Simulation summary

HSE06 run on Cu3BaO4 (Cmmm) (remark: doubtful) finished: computed band gap = 2.5 eV
HSE06 run on ZnTe (I4/m) finished: computed band gap = 2.0 eV; vs measured: ZnTe (F-43m): band gap = 2.26 eV (298 K)
PBEsol run on GaAl2P3 (P3m1) finished: computed band gap = 1.3 eV
vdW-DF-cx run on WIrO4 (I41md), -1.6% [100] uniaxial strain finished: computed band gap = 0.0 eV
BEEF-vdW run on GeSb2Te4 (R3m), +0.75% [1-100]/[0001] shear strain finished: computed band gap = 0.3 eV
r²SCAN run on SrRuO3 (P21/m) finished: computed band gap = 0.8 eV; vs measured: SrRuO3 (Pnma): band gap = 0 eV (a metal, no gap)
PBEsol run on Y2PrMg5 (I4/mmm) finished: computed band gap = 0.0 eV
r2SCAN-L run on In2Pt5Sc (I4/mmm), +1.5% isotropic strain within the (001) plane finished: computed band gap = 0.0 eV
RS-DDH run on C20H12F2N4O4 (C2/c) finished: computed band gap = 3.7 eV
HSE06 run on NiCo5Ir (I4mm) finished: computed band gap = 0.0 eV
LDA run on C5RuSe5 (C2/c), at 2 GPa finished: computed band gap = 1.0 eV
HSE06 run on ordered Ga0.5Al0.5P0.625As0.375 (Pmm2) finished: computed band gap = 2.1 eV
HSE06+D3 run on MoS2 (P-6m2), +3% biaxial strain in the (0001) plane finished: computed band gap = 1.0 eV
PBEsol run on Sn4CuNi2Co (P3m1), +3.38% [0001]/[11-20] shear strain finished: computed band gap = 0.0 eV
PBEsol+DMFT run on PdRu6Sn4 (P3m1), at 9 GPa finished: computed band gap = 0.0 eV
PBEsol run on NiCo2Mn (I-4m2), lattice fixed to that of WCo2Ni finished: computed band gap = 0.0 eV